DFT results

r²SCAN+rVV10 predicts that a surface Al atom (bonded to 3 N and H; 0.1 Å below the adsorbate-free surface's top heavy atom) beside reacted SiHMe3 (split into C2H7Si (on Al and N) and CH3 (on Al)) on clean AlN(101̄0) (areal coverage of 1.08 per square nanometer) (remark: other products may be lower) has a d_min(Al–N) of 1.76 Å, a maximum bond distance r_max(Al–N) of 1.87 Å and a d(Al–H) of 1.79 Å.